Relaxed structures from a DFT study of interstitial C near the interface of amorphous HfO2 on amorphous InGaZn4O7

They can include metastable forms and reference structures, such as a clean host or a free molecule. Learned potentials proposed many of the starting structures, and made any amorphous part.

A periodic cell (CGa11Hf40In11O157Zn44, charge +2), relaxed in r2SCAN:
264
Lattice="11 0 0 0 11 0 0 0 26.5684" pbc="T T T"
O 4.384 8.591 0.198
O 10.969 7.052 0.514
O 2.913 6.477 0.686
In 1.192 2.464 0.891
O 6.749 8.885 0.949
O 9.711 9.367 0.901
Zn 7.315 7.03 1.103
O 1.885 10.034 1.229
O 6.141 5.489 1.321
Zn 5.94 1.733 1.493
O 1.179 4.448 1.478
Zn 2.856 8.391 1.486
O 5.145 10.94 1.505
In 8.001 10.378 1.66
Zn 0.135 10.338 1.9
Zn 4.411 5.998 1.986
Zn 3.311 0.129 2.103
Zn 10.081 7.685 2.136
O 10.816 1.359 2.175
O 7.759 1.305 2.409
O 2.535 1.877 2.447
Zn 5.497 9.101 2.529
O 5.383 3.188 2.598
O 8.869 4.039 2.733
Zn 6.899 4.331 2.722
O 8.37 7.153 2.768
Ga 9.24 2.269 2.85
O 4.186 7.779 2.881
Zn 1.43 5.18 3.212
O 3.414 5.406 3.602
O 0.077 6.551 3.614
O 6.967 9.907 3.63
In 3.689 3.205 3.713
O 10.514 9.392 3.678
Zn 0.964 1.857 3.789
O 3.938 10.605 3.955
In 8.982 5.695 4.154
Zn 5.729 0.271 4.364
O 1.68 3.554 4.443
O 9.925 1.884 4.601
O 7.04 4.877 4.641
Ga 3.584 7.024 4.631
O 2.196 8.378 4.553
Ga 0.396 8.037 4.676
Zn 7.95 8.816 4.803
Zn 10.142 10.957 4.804
O 4.969 2.066 5.04
O 1.27 0.321 5.131
Ga 2.736 10.055 5.169
Zn 6.321 3.353 5.488
O 8.227 7.203 5.694
O 5.044 7.396 5.694
Zn 1.03 4.727 5.924
O 10.027 4.997 5.871
Zn 6.478 6.122 6.135
O 8.832 10.307 6.075
Zn 9.54 3.103 6.151
O 2.381 6.13 6.244
O 5.991 10.845 6.359
O 0.039 7.988 6.471
Ga 1.163 1.399 6.666
O 7.742 2.418 6.732
Zn 4.657 1.307 6.781
Zn 5.323 8.987 6.763
Ga 7.668 0.503 6.928
O 0.462 3.055 6.938
O 5.314 4.506 6.89
O 3.293 9.509 6.878
In 9.453 6.607 7.336
O 2.829 1.144 7.411
Zn 10.266 9.584 7.408
Zn 3.681 5.314 7.498
Zn 1.974 7.7 7.511
O 10.972 0.405 7.671
O 7.609 5.534 7.966
O 6.337 8.352 8.342
In 6.561 3.661 8.423
O 5.215 2.02 8.508
Ga 2.652 10.48 8.465
O 7.692 0.273 8.735
Zn 0.631 3.918 8.738
O 10.685 5.607 8.728
O 9.403 8.399 8.739
O 1.353 9.16 8.727
O 3.449 6.939 8.841
O 2.595 4.171 8.887
Zn 3.297 2.377 9.211
Ga 0.199 0.959 9.432
Zn 4.631 8.366 9.455
Zn 5.732 0.548 9.627
In 6.731 6.467 9.612
O 4.169 10.257 9.592
O 2.003 0.787 9.819
O 10.662 2.633 9.828
In 7.712 9.355 9.789
O 5.324 4.914 10.021
In 10.948 8.966 10.326
Zn 8.255 1.375 10.415
O 7.356 3.14 10.406
In 3.268 5.537 10.445
O 10.078 10.892 10.367
Ga 10.282 5.943 10.468
O 8.428 6.138 10.877
O 6.049 8.012 10.854
O 4.053 2.108 11.035
O 0.565 7.129 11.048
O 6.901 10.995 11.085
Zn 5.558 3.371 11.352
In 3.308 0.007 11.525
O 8.938 8.876 11.495
Zn 8.415 4.286 11.636
O 10.416 4.582 11.731
Zn 10.773 2.655 11.784
O 1.568 9.809 11.903
O 2.282 4.609 12.082
O 3.706 6.903 12.096
Zn 2.067 7.976 12.17
Zn 9.397 10.648 12.231
O 9.08 1.622 12.276
Zn 2.741 2.688 12.411
Zn 8.285 7.4 12.545
Ga 5.161 7.966 12.564
O 4.691 9.754 12.577
Zn 6.365 10.786 12.93
O 1.012 1.857 13.001
Zn 0.576 5.46 13.069
O 5.143 4.018 13.157
O 6.528 7.032 13.418
O 3.702 0.964 13.455
O 8.185 4.125 13.569
Zn 3.503 5.154 13.587
Zn 1.026 10.909 13.695
O 6.541 1.616 13.771
Ga 8.265 2.29 13.84
O 1.374 7.144 13.768
O 9.532 6.694 13.886
O 10.2 10.003 13.864
Zn 6.48 5.09 13.98
Zn 10.736 8.154 14.303
O 7.142 9.589 14.274
O 2.968 3.237 14.422
Zn 4.064 10.28 14.593
Hf 4.813 2.242 14.668
O 10.945 4.306 14.656
O 4.5 8.235 14.726
O 2.16 9.763 14.883
Hf 1.155 2.738 15.013
O 9.298 1.537 15.164
Hf 9.286 5.291 15.344
Hf 8.722 10.343 15.347
O 3.118 5.789 15.407
Hf 2.557 7.74 15.404
Hf 6.484 7.849 15.515
O 0.967 0.908 15.637
O 7.26 5.909 15.618
O 4.761 0.695 16.015
O 5.148 3.783 16.019
O 0.623 7.964 16.149
O 8.447 8.365 16.111
O 8.224 3.788 16.248
O 7.531 0.47 16.543
O 10.229 10.031 16.604
O 1.863 3.352 16.855
Hf 1.291 10.303 16.863
O 5.347 6.542 17.02
O 5.853 9.089 17.009
Hf 3.433 4.659 17.071
Hf 8.757 2.068 17.184
O 9.811 6.044 17.154
O 2.87 8.774 17.192
Hf 6.604 4.713 17.364
Hf 10.059 8.065 17.426
Hf 5.838 0.045 17.646
O 1.943 0.696 18.108
O 10.26 3.509 18.082
Hf 4.426 7.913 18.189
O 10.146 1.036 18.311
O 7.256 2.828 18.307
O 2.972 6.194 18.305
Hf 0.929 2.312 18.541
O 4.895 4.227 18.501
O 0.28 9.423 18.653
O 7.674 5.811 18.767
O 8.751 8.656 18.928
O 7.486 0.218 19.007
O 4.707 9.871 18.963
O 5.112 1.482 19.235
Hf 9.552 5.081 19.185
O 2.32 3.752 19.338
O 0.354 6.868 19.398
Hf 9.377 10.598 19.558
O 5.649 7.41 19.802
Hf 4.205 3.219 20.106
Hf 1.892 5.66 20.102
Hf 7.19 1.934 20.235
Hf 7.664 7.637 20.259
Hf 1.061 8.729 20.335
O 8.593 3.626 20.409
O 0.607 1.967 20.542
O 2.817 7.612 20.534
O 2.388 10.27 20.568
Hf 4.353 10.945 20.561
O 10.943 4.649 20.736
O 8.955 1.094 20.854
O 9.024 6.398 20.915
O 3.715 5.132 21.12
O 10.873 10.324 21.109
O 3.32 1.624 21.192
O 5.929 3.32 21.182
O 8.323 9.466 21.314
O 6.169 0.482 21.447
Hf 9.97 2.709 21.587
Hf 4.699 7.365 21.599
Hf 1.574 0.665 21.822
O 4.713 9.408 21.897
O 10.969 7.999 22.092
O 6.701 7.882 22.156
O 1.478 5.998 22.263
Hf 10.325 5.895 22.383
O 5.645 5.765 22.706
Hf 6.6 9.988 22.7
O 8.065 2.502 22.847
Hf 9.809 9.771 22.841
O 10.926 1.358 22.988
O 2.176 3.494 22.97
Hf 6.703 3.984 22.979
O 1.723 9.752 23.081
O 10.435 3.968 23.208
Hf 3.467 4.939 23.166
O 8.282 5.458 23.382
O 3.588 7.203 23.354
Hf 1.55 7.711 23.468
O 8.267 10.851 23.564
O 2.309 1.063 23.82
O 4.823 3.465 23.765
O 8.803 8.219 23.807
Hf 7.071 7.024 24.104
Hf 0.923 2.753 24.22
O 5.828 0.607 24.302
O -0.001 6.691 24.475
O 6.029 8.829 24.513
O 10.786 9.607 24.717
Hf 7.778 1.396 24.807
Hf 4.11 1.864 24.912
Zn 9.208 4.351 24.884
O 2.545 5.6 24.9
Hf 1.765 10.426 25.028
O 7.408 3.533 25.064
O 5.57 6.063 25.276
O 2.19 8.427 25.273
Hf 3.906 7.16 25.531
C 9.932 1.23 25.675
O 0.005 4.032 25.677
Hf 9.841 8.054 25.662
O 3.656 10.974 25.695
O 2.407 2.738 25.765
O 0.272 1.067 25.854
O 8.205 6.878 25.896
Hf 5.556 10.122 26.096
Zn 6.006 4.341 26.276
O 7.304 0.218 26.375
O 5.249 2.52 26.382
Hf 1.124 5.596 26.397
O 9.343 2.008 26.453

A periodic cell (CGa11Hf40In11O157Zn44, charge +2), relaxed in r2SCAN:
264
Lattice="11 0 0 0 11 0 0 0 26.5684" pbc="T T T"
O 4.34 8.604 0.234
O 10.977 7.067 0.511
O 2.943 6.43 0.724
O 6.809 8.869 0.832
O 9.697 9.364 0.868
In 1.463 2.426 0.978
Zn 7.386 7.008 1.08
O 6.203 5.475 1.306
Zn 5.896 1.715 1.426
O 1.216 4.407 1.502
Zn 0.154 10.501 1.491
O 5.154 10.892 1.549
Zn 2.886 8.267 1.647
In 7.992 10.438 1.562
O 1.903 9.856 1.718
Zn 4.48 5.928 2.021
O 10.884 1.466 2.117
Zn 10.164 7.766 2.179
O 7.824 1.356 2.328
Zn 3.363 10.989 2.291
O 2.652 1.79 2.549
O 5.389 3.191 2.533
Zn 5.602 9.026 2.498
O 8.918 4.043 2.697
Zn 6.942 4.279 2.702
Ga 9.301 2.279 2.848
O 8.425 7.156 2.757
O 4.317 7.702 2.938
Zn 1.485 5.123 3.249
O 7.078 9.877 3.546
O 3.464 5.351 3.622
O 0.129 6.481 3.625
Zn 1.002 1.804 3.814
In 3.78 3.167 3.784
O 10.297 9.164 3.856
In 9.046 5.651 4.137
O 4.043 10.523 4.095
Zn 5.849 0.174 4.387
O 1.746 3.492 4.465
Zn 8.25 8.688 4.509
O 9.977 1.831 4.578
O 7.092 4.835 4.617
O 2.225 8.304 4.559
Ga 3.629 6.957 4.678
Ga 0.428 7.936 4.74
Zn 10.18 10.891 4.779
O 5.089 2.014 5.027
O 1.286 0.237 5.13
Ga 2.76 9.97 5.211
Zn 6.419 3.314 5.507
O 8.307 7.156 5.655
O 5.074 7.324 5.755
Zn 1.08 4.667 5.943
O 10.081 4.934 5.867
Zn 6.554 6.096 6.11
O 8.901 10.301 6.103
Zn 9.597 3.045 6.161
O 2.43 6.071 6.243
O 6.048 10.803 6.381
O 0.121 7.914 6.548
Ga 1.203 1.327 6.669
O 7.805 2.38 6.747
Zn 5.396 8.948 6.742
Zn 4.711 1.261 6.765
Ga 7.729 0.458 6.942
O 0.505 2.986 6.945
O 5.362 4.455 6.876
O 3.312 9.424 6.917
In 9.49 6.561 7.327
O 2.882 1.082 7.386
Zn 10.265 9.537 7.4
Zn 3.743 5.283 7.495
Zn 2.016 7.664 7.546
O 0.047 0.332 7.701
O 7.64 5.508 7.953
O 6.374 8.326 8.348
In 6.591 3.634 8.427
O 5.245 1.99 8.502
Ga 2.681 10.442 8.478
Zn 0.666 3.883 8.739
O 10.708 5.565 8.732
O 7.722 0.252 8.754
O 3.489 6.902 8.839
O 9.425 8.365 8.756
O 1.416 9.114 8.803
O 2.628 4.143 8.879
Zn 3.337 2.352 9.198
Ga 0.235 0.932 9.445
Zn 4.652 8.351 9.436
Zn 5.763 0.523 9.626
In 6.749 6.453 9.589
O 4.203 10.24 9.603
O 2.045 0.781 9.815
O 10.682 2.607 9.823
In 7.733 9.334 9.795
O 5.348 4.898 10.015
In 10.956 8.948 10.334
Zn 8.278 1.36 10.417
O 7.373 3.124 10.409
In 3.289 5.515 10.442
O 10.105 10.884 10.39
Ga 10.29 5.925 10.461
O 6.063 7.994 10.848
O 8.434 6.13 10.87
O 4.07 2.108 11.04
O 0.559 7.108 11.073
O 6.923 10.981 11.099
Zn 5.575 3.362 11.356
In 3.323 0.004 11.522
O 8.948 8.867 11.505
Zn 8.417 4.282 11.636
O 10.414 4.57 11.732
Zn 10.771 2.647 11.777
O 1.58 9.811 11.919
O 2.28 4.61 12.073
O 3.71 6.896 12.099
Zn 2.075 7.974 12.166
Zn 9.389 10.643 12.236
O 9.082 1.623 12.285
Zn 2.744 2.691 12.396
Zn 8.28 7.389 12.535
Ga 5.168 7.966 12.536
O 4.696 9.749 12.58
Zn 6.361 10.794 12.935
O 1.016 1.855 12.992
Zn 0.567 5.481 13.057
O 5.14 4.027 13.154
O 6.52 7.048 13.421
O 3.705 0.964 13.458
O 8.176 4.136 13.569
Zn 3.496 5.165 13.58
Zn 1.024 10.908 13.68
O 6.533 1.629 13.77
Ga 8.258 2.299 13.838
O 1.365 7.164 13.772
O 9.523 6.703 13.887
O 10.191 10.015 13.875
Zn 6.471 5.106 13.974
Zn 10.723 8.165 14.308
O 7.133 9.602 14.286
O 2.96 3.245 14.409
Zn 4.054 10.288 14.594
Hf 4.803 2.257 14.662
O 10.932 4.322 14.65
O 4.484 8.259 14.754
O 2.143 9.783 14.891
Hf 1.141 2.748 14.987
O 9.285 1.558 15.173
Hf 9.273 5.302 15.34
O 3.101 5.806 15.397
Hf 2.542 7.76 15.406
Hf 8.714 10.355 15.355
Hf 6.477 7.872 15.512
O 0.948 0.931 15.64
O 7.246 5.93 15.613
O 4.745 0.719 16.02
O 5.123 3.806 16.018
O 8.44 8.381 16.123
O 8.195 3.808 16.244
O 0.608 7.976 16.158
O 7.51 0.489 16.537
O 10.217 10.046 16.617
O 1.835 3.382 16.834
Hf 1.278 10.331 16.864
O 5.326 6.565 17.012
O 5.848 9.112 17.017
Hf 3.405 4.688 17.064
Hf 8.725 2.091 17.183
O 9.787 6.061 17.156
O 2.849 8.809 17.196
Hf 6.573 4.741 17.348
Hf 10.059 8.085 17.447
Hf 5.819 0.072 17.642
O 1.933 0.734 18.099
O 10.221 3.532 18.079
Hf 4.412 7.948 18.169
O 10.13 1.064 18.299
O 7.229 2.869 18.31
O 2.942 6.235 18.292
Hf 0.91 2.349 18.504
O 4.866 4.265 18.494
O 0.259 9.47 18.669
O 7.632 5.867 18.756
O 8.723 8.697 18.934
O 7.467 0.266 18.999
O 4.689 9.902 18.963
O 5.082 1.52 19.233
Hf 9.512 5.117 19.158
O 2.29 3.796 19.305
O 0.315 6.926 19.368
Hf 9.354 10.64 19.543
O 5.594 7.432 19.802
Hf 4.165 3.263 20.093
Hf 1.849 5.706 20.072
Hf 7.152 1.978 20.239
Hf 7.614 7.655 20.225
O 8.542 3.68 20.415
Hf 1.033 8.788 20.356
O 0.594 2.02 20.517
O 2.349 10.342 20.54
Hf 4.317 10.987 20.549
O 2.764 7.648 20.554
O 10.913 4.693 20.684
O 8.926 1.141 20.836
O 8.977 6.432 20.891
O 3.662 5.163 21.112
O 10.833 10.375 21.119
O 3.296 1.671 21.196
O 5.886 3.387 21.162
O 8.278 9.507 21.328
O 6.144 0.508 21.431
Hf 9.956 2.755 21.53
Hf 4.642 7.404 21.601
Hf 1.539 0.731 21.817
O 4.682 9.449 21.893
O 6.662 7.914 22.141
O 10.904 8.025 22.077
O 1.426 6.004 22.253
Hf 10.265 5.919 22.359
O 5.596 5.826 22.705
Hf 6.567 10.012 22.679
O 7.934 2.503 22.819
Hf 9.758 9.791 22.821
O 10.855 1.42 22.95
Hf 6.667 4.047 22.945
O 2.182 3.47 23.019
O 1.743 9.721 22.994
O 10.361 4.019 23.139
Hf 3.396 4.961 23.153
O 8.213 5.508 23.346
O 3.542 7.214 23.359
Hf 1.501 7.708 23.451
O 8.245 10.903 23.607
O 2.241 1.069 23.812
O 4.813 3.525 23.766
O 8.7 8.287 23.868
Hf 6.992 7.058 24.077
O 5.736 0.666 24.226
Hf 0.718 2.89 24.232
O 10.927 6.727 24.426
O 5.971 8.877 24.5
O 10.796 9.58 24.643
Hf 7.579 1.456 24.709
Hf 3.981 1.942 24.838
O 2.471 5.631 24.906
Hf 1.826 10.391 24.929
O 7.397 3.553 25.113
Zn 9.017 4.733 25.128
O 5.551 6.107 25.29
O 2.174 8.419 25.265
C 10.722 1.339 25.624
Hf 3.858 7.164 25.567
Hf 9.83 8.055 25.638
O 3.623 0.027 25.704
O 2.3 2.853 25.729
O 10.823 4.181 25.677
O 9.516 1.158 25.841
O 8.29 6.666 25.847
Hf 5.482 10.14 26.104
O 0.599 0.532 26.299
O 5.112 2.55 26.342
Zn 5.939 4.34 26.276
O 7.125 0.378 26.388
Hf 1.102 5.569 26.449

A periodic cell (CGa11Hf40In11O157Zn44, charge +2), relaxed in r2SCAN:
264
Lattice="11 0 0 0 11 0 0 0 26.5684" pbc="T T T"
O 4.548 8.574 0.096
O 10.935 6.813 0.437
O 3.086 6.389 0.543
In 1.487 2.618 0.782
Zn 7.344 7.134 1.047
O 6.898 9.017 1.017
O 2.054 10.065 1.029
Zn 0.133 10.839 0.983
O 6.19 5.554 1.244
Zn 2.916 8.368 1.299
Zn 5.918 1.84 1.436
O 1.23 4.555 1.449
O 5.249 10.989 1.553
Zn 10.005 5.944 1.835
Zn 4.454 6.003 1.948
In 7.98 10.567 1.885
Zn 3.362 0.124 2.021
O 10.84 1.589 2.017
O 10.811 9.136 2.163
O 7.755 1.575 2.397
O 2.625 1.912 2.399
Zn 5.512 9.125 2.5
O 5.403 3.305 2.571
O 9.024 4.258 2.587
O 8.534 6.968 2.591
Zn 6.942 4.446 2.664
Ga 9.312 2.444 2.756
O 4.16 7.825 2.815
C 9.848 9.519 2.816
Zn 1.541 5.136 3.226
O 3.464 5.44 3.597
Zn 0.992 1.852 3.652
In 3.73 3.23 3.712
O 0.068 6.327 3.712
O 6.844 9.971 3.747
O 3.786 10.681 3.956
O 9.894 9.246 4.134
In 8.853 5.858 4.315
Zn 5.579 0.284 4.402
O 9.885 2.044 4.537
O 1.717 3.507 4.457
O 2.061 8.396 4.461
O 7 4.904 4.609
Ga 3.537 7.097 4.557
Ga 0.313 7.883 4.65
Zn 10.011 0.201 5.042
O 4.96 2.1 5.04
O 1.1 0.342 5.066
Zn 7.844 9.021 5.056
Ga 2.583 10.065 5.125
Zn 6.303 3.392 5.484
O 4.955 7.46 5.669
O 8.074 7.291 5.769
Zn 0.935 4.771 5.863
O 9.912 5.064 5.95
Zn 9.462 3.169 6.167
O 2.297 6.163 6.2
Zn 6.361 6.171 6.165
O 8.733 10.432 6.223
O 5.883 10.881 6.418
O 10.961 7.977 6.454
Ga 1.117 1.48 6.599
Zn 4.579 1.371 6.779
O 7.673 2.483 6.756
Zn 5.201 9.023 6.788
O 3.151 9.51 6.833
O 0.393 3.117 6.903
O 5.252 4.559 6.86
Ga 7.523 0.593 7.017
O 2.755 1.156 7.34
In 9.362 6.664 7.407
Zn 3.59 5.346 7.452
Zn 1.9 7.721 7.491
Zn 10.297 9.598 7.46
O 10.923 0.474 7.608
O 7.532 5.573 7.988
O 6.264 8.388 8.336
In 6.474 3.718 8.436
Ga 2.566 10.51 8.432
O 5.141 2.069 8.498
Zn 0.58 3.966 8.714
O 10.65 5.659 8.737
O 9.331 8.444 8.749
O 1.223 9.215 8.677
O 7.591 0.344 8.802
O 3.372 6.981 8.818
O 2.548 4.201 8.851
Zn 3.224 2.409 9.213
Ga 0.138 1.002 9.388
Zn 4.574 8.389 9.468
In 6.686 6.505 9.646
O 4.087 10.278 9.556
Zn 5.628 0.616 9.679
O 1.949 0.828 9.773
O 10.625 2.676 9.8
In 7.635 9.404 9.809
O 5.271 4.946 10.006
O 10.04 10.928 10.342
O 7.301 3.183 10.403
In 3.219 5.571 10.42
In 10.897 9.001 10.357
Zn 8.171 1.408 10.46
Ga 10.258 5.97 10.482
O 8.403 6.17 10.877
O 6.006 8.058 10.858
O 4.037 2.101 11.006
O 0.539 7.162 11.045
O 6.814 0.03 11.114
Zn 5.519 3.4 11.352
In 3.271 0.014 11.52
O 8.896 8.925 11.494
Zn 8.39 4.309 11.621
O 10.395 4.593 11.715
Zn 10.751 2.667 11.761
O 1.536 9.816 11.871
O 2.264 4.612 12.043
O 3.693 6.92 12.068
Zn 2.057 7.991 12.163
Zn 9.389 10.686 12.237
O 9.054 1.644 12.267
Zn 2.725 2.691 12.389
Zn 8.276 7.438 12.55
Ga 5.134 7.98 12.602
O 4.655 9.767 12.571
O 0.996 1.838 12.956
Zn 6.334 10.797 12.962
O 5.121 4.037 13.142
Zn 0.569 5.466 13.052
O 3.684 0.974 13.438
O 6.53 7.038 13.4
O 8.166 4.13 13.54
Zn 3.472 5.152 13.573
Zn 1.023 10.901 13.696
O 6.527 1.641 13.772
O 9.557 6.694 13.833
O 1.398 7.13 13.754
O 10.206 9.996 13.847
Ga 8.254 2.301 13.854
Zn 6.46 5.098 13.965
Zn 10.756 8.146 14.29
O 7.152 9.599 14.265
O 2.944 3.242 14.367
O 10.942 4.286 14.6
Zn 4.067 10.296 14.591
Hf 4.796 2.251 14.661
O 4.525 8.229 14.69
O 2.182 9.747 14.851
Hf 1.137 2.715 14.97
O 9.327 1.532 15.136
Hf 9.284 5.275 15.278
Hf 8.74 10.331 15.35
O 3.13 5.776 15.404
Hf 2.596 7.727 15.395
Hf 6.512 7.849 15.52
O 0.986 0.886 15.625
O 7.273 5.903 15.582
O 4.768 0.693 15.999
O 5.135 3.785 15.995
O 0.659 7.974 16.11
O 8.475 8.345 16.079
O 8.224 3.767 16.188
O 7.544 0.48 16.515
O 10.242 10.008 16.61
O 1.888 3.304 16.783
Hf 1.318 10.271 16.839
O 5.407 6.575 17
O 5.88 9.1 17.014
Hf 3.436 4.634 17.066
O 9.835 6.018 17.06
Hf 8.774 2.078 17.168
O 2.915 8.757 17.169
Hf 6.651 4.725 17.346
Hf 10.118 8.014 17.412
Hf 5.859 0.06 17.645
O 10.309 3.508 17.997
O 1.979 0.634 18.125
Hf 4.482 7.911 18.195
O 10.194 1.035 18.253
O 7.284 2.845 18.285
O 3.03 6.207 18.285
Hf 0.961 2.284 18.469
O 4.944 4.269 18.452
O 0.373 9.354 18.591
O 7.746 5.815 18.716
O 8.805 8.642 18.888
O 7.531 0.23 18.978
O 4.68 9.884 18.963
Hf 9.646 5.099 19.117
O 5.164 1.46 19.192
O 2.381 3.767 19.184
O 0.351 6.762 19.21
Hf 9.426 10.587 19.488
O 5.709 7.424 19.814
Hf 4.276 3.205 20.018
Hf 1.914 5.63 20.032
Hf 7.735 7.641 20.249
Hf 7.265 1.949 20.251
O 8.708 3.603 20.311
Hf 1.175 8.738 20.29
O 0.649 2.001 20.471
O 2.871 7.527 20.553
Hf 4.424 10.944 20.591
O 0.008 4.65 20.691
O 9.03 1.066 20.814
O 9.061 6.369 20.894
O 2.485 10.201 20.954
O 10.985 10.332 20.959
O 3.397 1.661 21.131
O 5.981 3.386 21.062
O 3.652 4.907 21.174
O 8.45 9.497 21.264
O 6.224 0.525 21.44
Hf 10.015 2.716 21.537
Hf 4.791 7.345 21.651
Hf 1.632 0.84 21.846
O 4.893 9.406 21.847
O 0.186 7.874 21.871
O 6.848 7.934 22.161
O 1.552 5.832 22.263
Hf 10.345 5.846 22.371
O 5.794 5.845 22.633
O 7.979 2.536 22.657
Hf 9.962 9.917 22.702
Hf 6.707 10.024 22.698
O 1.793 2.984 22.82
O 10.837 1.111 22.909
Hf 6.609 4.01 22.932
Hf 2.998 4.45 23.055
O 10.42 3.914 23.159
O 8.395 5.473 23.42
Hf 1.669 7.625 23.413
O 3.708 7.588 23.366
O 4.711 3.354 23.556
O 0.88 9.563 23.586
O 8.403 10.865 23.58
O 9.121 8.26 23.709
O 2.362 0.74 23.845
Hf 7.238 7.054 24.057
O 5.867 0.551 24.259
O 0.137 6.598 24.37
Hf 0.587 2.376 24.458
O 6.258 8.889 24.516
O 2.662 5.68 24.649
Hf 7.832 1.457 24.707
Hf 4.105 1.789 24.831
Zn 9.22 4.094 24.799
O 7.246 3.534 24.949
O 9.623 2.088 25.11
O 5.753 6.101 25.2
O 2.502 2.985 25.449
Hf 4.074 7.156 25.39
O 2.143 8.236 25.354
Hf 1.842 10.314 25.355
Hf 10.035 7.944 25.519
O 0.119 4.052 25.687
O 3.807 10.972 25.761
O 8.291 7.072 25.896
O 10.686 9.729 25.999
O 0.922 1.034 26.08
Hf 5.722 10.176 26.079
Zn 5.961 4.358 26.22
Hf 1.291 5.593 26.214
O 5.149 2.557 26.344
O 7.442 0.37 26.416
